Compound, Space group, Method, Result, experiment
Rb6MgTl6Sn6, R-3, DFT (r2SCAN), mass density 5.63 g/cm³; E_hull (compound itself excluded from the hull) 31 meV atom⁻¹; cohesive energy of the solid 2.23 eV atom⁻¹, -
YLF (YLiF₄), -, DFT (r2SCAN), mass density 4.00 g/cm³; E_hull (compound itself excluded from the hull) -10 meV atom⁻¹; cohesive energy of the solid 5.59 eV atom⁻¹, "density = 3.99 g/cm³ (tetragonal, single crystal, undoped)"
LuGdO₃, No. 5, DFT (r2SCAN), mass density 8.53 g/cm³; E_hull (compound itself excluded from the hull) 11 meV atom⁻¹; cohesive energy of the solid 7.15 eV atom⁻¹, -
Sb₂Se₃, No. 11, r²SCAN+rVV10, mass density 5.58 g/cm³; cohesive energy of the solid 3.01 eV atom⁻¹, "Sb2Se3 (Pnma): density = 5.81 g/cm³ (300 K), cohesive energy = 2.82 eV per atom (heats of formation)"
Mg₄As₂O, No. 227, DFT (r2SCAN), mass density 3.19 g/cm³; E_hull (compound itself excluded from the hull) 475 meV atom⁻¹; cohesive energy of the solid 3.15 eV atom⁻¹; Fermi-level density of states 0.45 per eV per atom, -
GaNiCoFe, No. 216, DFT (r2SCAN), mass density 8.60 g/cm³; E_hull (compound itself excluded from the hull) 54 meV atom⁻¹; cohesive energy of the solid 4.48 eV atom⁻¹; Fermi-level density of states 0.45 per eV per atom, -
RuAsP, No. 31, DFT (r2SCAN), mass density 7.30 g/cm³; E_hull (compound itself excluded from the hull) 6 meV atom⁻¹; cohesive energy of the solid 4.75 eV atom⁻¹, "RuAsP (loellingite, Pnnm): density = 7.41 g/cm³ (298 K)"
Mo₈ZrO₂₆, No. 2, rev-vdW-DF2, mass density 4.23 g/cm³; E_hull (compound itself excluded from the hull) 41 meV atom⁻¹, -